r2SCAN+rVV10 gives rhombohedral NaTl$_{2}$InBr$_{6}$ [R$\bar{3}$, #148] a hole mass (in the ab plane) of 2.6 m_e and a hole mass (along c) of 2.8 m_e.
r²SCAN gives tetragonal YPaN$_{2}$Te [I4mm, #107] a hole mass (in the ab plane) of 0.35 m_e and a hole mass (along c) of 1.0 m_e.
r²SCAN gives Rb2SbF5 [Cmcm] a hole mass (along c) of 6.2 m_e, a hole mass (along b) of 14 m_e and a hole mass (along a) of 44 m_e.
r2SCAN+rVV10 predicts that triclinic (CH$_{3}$NH$_{3}$)$_{2}$AgRuCl$_{6}$ [P$\bar{1}$, #2] has a hole mass (at 16° from a) of 6.0 m_e, a hole mass (at 18° from the normal to the ab plane) of 8.4 m_e and a hole mass (at 11° from b) of 11 m_e.
r²SCAN predicts that trigonal CdGaIO$_{6}$ [P$\bar{3}$1c, #163] has a hole mass (in the ab plane) of 5.0 m_e and a hole mass (along c) of 3.9 m_e.
r²SCAN gives rhombohedral MgHf(SO$_{4}$)$_{3}$ [R3c, #161] a hole mass (in the ab plane) of 7.3 m_e and a hole mass (along c) of 12 m_e.
r²SCAN predicts that triclinic K$_{2}$SnSi$_{6}$O$_{15}$ [P$\bar{1}$, #2] has a hole mass (at 13° from [111]) of 3.0 m_e, a hole mass (at 10° from [1−11]) of 4.4 m_e and a hole mass (at 22° from [10−1]) of 26 m_e.
r2SCAN+U gives triclinic YMnW$_{2}$O$_{8}$ [P$\bar{1}$, #2] a hole mass (at 13° from the normal to the ac plane) of 5.8 m_e, a hole mass (at 14° from the normal to the bc plane) of 8.3 m_e and a hole mass (at 3° from c) of 35 m_e.